Computed values

Calculations on the (110) surface of TaRuAu (space group I4mm) (9.3 Å film) with r2SCAN yield a calculated band gap of 0.00 eV.